Q: What does PBE0-D3(BJ)//ωB97X-D3(BJ) give for gaseous SeCl(NH2) (name: amidochloroselenium) (remark: not checked against measurements)?
A: The ionisation energy (vertical) is 9.00 eV, the adiabatic IP is 8.63 eV, the adiabatic EA (anion relaxes to weakly associated fragments) is 1.73 eV and the VDE of the anion (dissociated into weakly bound fragments) is 3.96 eV.

Task: estimate the HSE06 on r²SCAN geometries result for an O atom (bonded to 2 In and 1 Zn at 1.91 to 2.14 Å) in amorphous InGaZnO4 of low density (5.24 g/cm³) (defect-free, quenched sample 6) (remark: such values missed their lab check; a learned potential made the glass).
Answer: ¹⁷O quadrupole coupling C_Q (eQV_zz/h) 3.94 MHz

Task: estimate the harmonic transition-state theory on r²SCAN+rVV10//rev-vdW-DF2 result for SiF2N(CH3)2* dissociation to N(CH3)2* + SiF2* on NbSi2(10-12)-Si (remark: the same calculation in rev-vdW-DF2 missed its lab check on barriers).
Answer: 200 °C forward rate constant, log10(k/s⁻¹) 2.4, 300 °C forward rate constant, log10(k/s⁻¹) 4.4, 400 °C forward rate constant, log10(k/s⁻¹) 5.8 and log10 of the reverse rate constant in s⁻¹ at 300 °C, per site at unit coverages 7.5

Q: What does rev-vdW-DF2 give for CH3CH(CH3)NCH adsorbed on the Si-terminated CoSi2(111) surface?
A: The adsorbate net charge from Bader charge analysis is -0.66 e, the ΔΦ upon adsorption (1 adsorbate per 1.12 nm²) is -0.90 eV and the highest harmonic vibrational frequency of the adsorbate is 3027 cm-1.

Q: What does ωB97M-V//ωB97X-D3(BJ) give for the gas-phase dissociation RuOBr4⁺ (rearranged) → RuBr4 + O⁺ (remark: not checked against measurements)?
A: The E_diss at 0 K is 7.54 eV.

Task: estimate the DFT-PBEsol result for Ca3Ni7B2 (R-3m) (r2SCAN structure).
Answer: mean Fermi velocity v_F 3.54 ×10⁵ m/s

Task: estimate the DD-PBE0 on HSE06 geometries result for the complex formed by B incorporated on the Al sublattice and a vacant Al site in wurtzite AlN (#186) (charge -2, spin 1/2, about C1 symmetry, nucleus: Al with 4 N at 1.88 to 1.94 Å, 1.94 Å from the atom with the most spin).
Answer: ²⁷Al quadrupolar coupling constant 5.40 MHz and net spin within the atom's Voronoi cell 0.000 electrons

Q: What does r²SCAN molecular dynamics give for one impact of a neutral 15 eV He atom on bare W(100) (incident along the normal, on a line that passes 0.90 Å from W at the top and 1.31 Å from W 1.5 Å below the top, slab at 0 K, depths below the host's highest atom, negative above it) (remark: one trajectory, not a mean)?
A: The E_kin,proj(t = 13.7 fs) is 9.74 eV, the E_kin,proj(t = 16.7 fs) is 9.00 eV, the E_kin,proj(t = 22.5 fs) is 11.74 eV, the E_kin,proj(t = 28.3 fs) is 12.15 eV, the E_kin,proj(t = 36 fs) is 13.92 eV and the E_kin,proj(t = 41 fs) is 14.06 eV.

Task: estimate the TASK on r²SCAN+rVV10 geometries result for 2H-MoTe2 (P63/mmc) with a substitutional Nb_Mo density of 4.1×10²⁰ cm⁻³ (3.12% of the Mo sublattice) (layered bulk, neutral dopants in a periodic supercell, undoped r2SCAN+rVV10 lattice parameters, without SOC) (remark: not checked against measurements).
Answer: doping-induced valence band edge shift (aligned at the host cores) 0.043 eV, spectral weight retained by the valence band edge 96 %, niobium character of the valence band edge 3.0 %, change in CBM energy due to doping, with the host atom cores as reference 0.019 eV, retained spectral weight at the conduction band minimum (CBM) 98 % and CBM weight on Nb 0.8 %

Q: What does r²SCAN+rVV10//rev-vdW-DF2 give for CHCHCHCHC(ads) → CHCCHCHC(ads) + H(ads) on Al-terminated θ-phase CuAl2(001) (remark: not checked against measurements)?
A: The ΔE_rxn (species adsorbed separately) is -0.13 eV.

Task: estimate the RPBE//rev-vdW-DF2 result for AlI2 adsorbed on Al-terminated Al3Ta(110) (remark: the same calculation in rev-vdW-DF2 missed its lab check).
Answer: energy of formation from Al(s), HI(g) and H2(g) -2.66 eV

Q: What does DFT-HSE06 give for interstitial O in non-crystalline In2O3 (at a site where it relaxes in charge state 0 to a peroxide ion, with O–In bonds of 2.17, 2.46 and 2.46 Å on one O and 2.12 and 2.22 Å on the other) (remark: a learned potential made the glass; not checked against measurements, and a related check on crystals missed; a single hole may be bound too weakly; one site in one model; includes a lasting rearrangement of the glass)?
A: The (0/−) thermodynamic transition level below the conduction band edge is -0.10 eV, the (−/2−) thermodynamic transition level below the conduction band edge is 0.79 eV, the (0/−) thermodynamic transition level above the valence band edge is 2.13 eV and the (−/2−) thermodynamic transition level above the valence band edge is 1.24 eV.

Q: What does optB88-vdW//rev-vdW-DF2 give for CH2CHCCH adsorbed on the Ru (10-11) facet (remark: the same calculation in rev-vdW-DF2 missed its lab check)?
A: The chemisorption or physisorption energy (negative if bound) is -3.97 eV and the formation energy (reference species: CH4(g), H2(g)) is 2.83 eV.

Q: What does rev-vdW-DF2 give for the reaction Ir(MeCp)(chd)* → Ir(cyclo[C(CH2)CHCHCHCH])(chd)* + H* on Ir(111) (chd: 1,3-cyclohexadiene) (remark: this method puts whole depositions too far uphill)?
A: The ΔE_rxn (species adsorbed separately) is -2.82 eV.

Task: estimate the r²SCAN ΔSCF result for an interstitial H atom in monoclinic HfO2 (charge -1, atom: O with 4 Hf at 2.09 to 2.30 Å, 2.2 Å from the defect) (remark: such values missed their lab check).
Answer: O 1s core-level shift relative to the same site in the perfect crystal -0.56 eV, O 1s BE shift referenced to the mean over O sites in the pristine host -0.31 eV, O 1s initial-state CLS vs. the equivalent site in defect-free bulk -0.52 eV and core-hole screening component of the oxygen 1s XPS chemical shift vs. the same crystallographic site in the defect-free crystal -0.04 eV

Task: estimate the r²SCAN on HSE06 geometries result for the complex formed by N incorporated on the O sublattice and a vacant Zn site in wurtzite ZnO (charge -2, spin 1/2, about Cs symmetry, nucleus: O with 3 Zn at 1.88 Å, 3.64 Å from the atom with the most spin) (remark: in a test radical the isotropic part was over 25% off the all-electron value).
Answer: isotropic ¹⁷O HFCC -1.46 MHz and ¹⁷O axial hyperfine parameter b with A∥ = a + 2b -1.08 MHz

Q: What does r²SCAN on HSE06 geometries give for the complex formed by an interstitial F atom and an interstitial H atom in wurtzite GaN (charge +1, spin 1/2, about C1 symmetry, nucleus: N with 4 Ga at 1.93 to 1.96 Å, 2.56 Å from the atom with the most spin) (remark: a lower, rearranged state exists)?
A: The ¹⁴N quadrupole coupling constant e²qQ/h is 0.56 MHz and the net spin within the atom's Voronoi cell is 0.079 electrons.

Task: estimate the transition-state theory on r²SCAN+rVV10 result for the reaction N-H* + Hf(MeCp)2Me2 → N-Hf(MeCp)2Me* + CH4 (Hf(MeCp)2Me2 = dimethylbis(methylcyclopentadienyl)hafnium) on a-Si3N4 with an areal density of 4.3 per nm² for NH2 and 4.3 per nm² for NH (at a gas pressure of 10 Pa, in a 2.33 nm² simulation cell) (remark: this method missed its lab check on sticking probabilities; its edge-sharing tetrahedra may be unusually reactive; one patch of a glass that a learned potential made; the slab has a lower form).
Answer: Arrhenius parameter E_a for the rate constant from the adsorbed state at 250 °C 0.95 eV, lg(A/s⁻¹) for the forward reaction of the adsorbed reactant, T = 250 °C 10.8, log10(k/s⁻¹) from the adsorbed state at 250 °C 1.6, base-10 logarithm of the reverse rate coefficient in s⁻¹ at 250 °C -11.6 and log10 of the reactive sticking probability at 250 °C -8.7

Q: What does HSE06 on r²SCAN+rVV10 geometries give for (Mg, Zr) co-doped layered hexagonal AlN with 12.5% Mg and 12.5% Zr on the cation sites, layers held flat (zero stress, one Al36Mg6Zr6N48 special quasirandom structure (SQS)) (remark: not checked against measurements)?
A: The relative energy with respect to the wurtzite phase is 113.4 meV per formula unit.

Q: What does PBE0-D3(BJ)/SMD//B3LYP-D4 give for the aqueous cleavage of the Si-O bond of Si(OPO(OH)2)(OSiH3)2-OSiH3 (a cluster model of SiO2) by water (helped by H3PO4) (3 additional explicit H₂O, etchant at 1 mol L⁻¹, associative reaction path) (remark: this method missed its lab check)?
A: The free energy of the pre-reaction complex with respect to the isolated reactants at 25 °C is -17.0 kJ/mol, the ΔG of TS1 for Si-O bond formation at 25 °C with respect to the separate reactants is 38.2 kJ/mol, the G(first intermediate, adduct) − G(separated reactants) at 25 °C is 35.9 kJ/mol, the ΔG‡ of TS2 (2 H transfers) measured from the separated reactants at 25 °C is 34.1 kJ/mol, the Gibbs free energy of the second intermediate (adduct) relative to the separated reactants at 25 °C is 25.4 kJ/mol and the Int3 adduct free energy vs. free reactants (25 °C) is 33.9 kJ/mol.

Q: What does ωB97M-V//r²SCAN+rVV10 give for SiH2(NMe2)2 adsorbed on α-cristobalite SiO2(101) with 2.4 OSiMe3 and 2.4 OH per nm² (coverage 0.61 per nm², intact) (remark: not checked against measurements; distant slab atoms move, so it may depend on the cell's size; one of several forms of this termination)?
A: The E_slab+ads − E_slab − E_ads,free is -0.81 eV.

Q: What does HSE06 ΔSCF on r²SCAN+rVV10 geometries give for a surface Al atom (bonded to F and 4 O, and to F of the adsorbate; 1.8 Å below the adsorbate-free surface's top heavy atom) beside intact adsorbed MoF6 on amorphous Al2O3 with 7.2 F per nm² (coverage 0.90 per nm²) (remark: its lab check passed, but had no case like this; one small patch, and a learned potential made the glass; the surface is metastable, as it has a lower form; at best metastable, as a reacted form is lower)?
A: The Al 2p3/2 binding energy shift relative to the substrate peak is 0.85 eV.

Task: estimate the transition-state theory with Eckart tunneling on ωB97M-V//ωB97X-D3(BJ) result for the gas-phase reaction RuO4 + cyclo[NHSiH2NHSiH2] → RuO3(cyclo[NSiH2NHSiH2])(OH) (second reactant: a molecular model of a silazane ring of two Si; surface modeled: silicon nitride) (remark: not checked against measurements; a structure keeps a stray imaginary mode; spin-contaminated).
Answer: log10 k_HPL at 100 °C (k in cm³/molecule/s) -33.2, log10 k_HPL at 200 °C (k in cm³/molecule/s) -29.2, log10 k_HPL at 300 °C (k in cm³/molecule/s) -26.5 and log10 k_HPL at 400 °C (k in cm³/molecule/s) -24.6

Q: What does r²SCAN-D4//ωB97X-D3(BJ) give for the gas-phase dissociative electron attachment e⁻ + SnMe3(SiMe3) → SnMe3 + SiMe3⁻ (remark: not checked against measurements)?
A: The 0 K thermochemical threshold energy is 2.01 eV.